ZnIr2Ga in Fm-3m was studied in PBEsol, where its average volume per atom equals 13.5 Å³/atom.
Al₄AsIn₂PSb₄ in Cm was studied in optB88-vdW (remark: doubtful: it includes the strain energy of another functional's geometry), where its ΔH_mix relative to InAl₂PSb₂ (P3m1) and InAl₂AsSb₂ (P3m1) equals -0.408 meV atom⁻¹.
MgYSn2 in P4/mmm was studied in LDA, where its Debye temperature from elastic wave velocities equals 247.2 K.
Within PBEsol, ordered W₀.₅Mo₁.₅Nb in Amm2 is found to have an aggregate compressional wave velocity V_P of 5.937 km/s, a shear sound speed (polycrystalline) of 3.105 km/s and a Debye temperature from elastic wave velocities of 410.1 K.
Within r2SCAN+SOC, Zr3NbC4 in Cmmm is found to have an average volume per atom of 12.5 Å³/atom.
Within HSE06, AuGaTe2 in I-42d is found to have an average volume per atom of 30.0 Å³/atom.
Experimentally, O2Si (amorphous) at ambient pressure has an electronic permittivity of 2.25 and a refractive index of 1.45 (infrared). Experimentally, O2Si (quartz, P3121) at ambient pressure has a size of the birefringence of 0.009 (amethyst quartz). pyrite-type O₂Si (at p = 6 GPa) was studied in PBEsol, where its lowest Γ-point phonon frequency excluding acoustic modes (imaginary reported as negative) equals 325.0 cm^-1, its ε_∞ (isotropic average) equals 4.018, its long-wavelength index of refraction (isotropic average) equals 2.004 and its extraordinary minus ordinary refractive index equals 0.000.
Sc2SbS in R3m was studied in PBEsol+SOC, where its calculated electronic band gap equals 0.00 eV.
C₄MoTi₂V in P2/m was studied in LAK, where its calculated electronic band gap equals 0.00 eV.
IrO₈W₃ in Immm was studied in PBEsol, where its bulk modulus equals 281 GPa.
Within r2SCAN-L, Fe2NiGa in F-43m is found to have an E_f of -0.19 eV/atom.
Within PET-MAD-S 1.6 (machine-learned potential), CsRbCdZnF6 in F-43m is found to have an average volume per atom of 15.8 Å³/atom.